Calculated properties

amorphous ternary oxide containing indium and zinc in a mole ratio of 1 to 2, Zn atom (neighbours O at 1.94, 1.95 and 1.96 Å; H at 1.78 Å; nearest metal Zn at 3.12 Å; 1.78 Å from the defect) at an O vacancy with two H 4.1 and 4.2 Å away (charge 0; as two H on metals; the missing O was bonded to 4 In; the metals nearest to the vacant site are In at 2.3 Å, In at 2.6 Å, In at 2.6 Å, In at 2.8 Å and Zn at 3.0 Å) | LAK on r2SCAN geometries (remark: such values missed their lab check; a learned potential made the glass) | quadrupole coupling C_Q of ⁶⁷Zn 23.3 MHz | field-gradient asymmetry η 0.47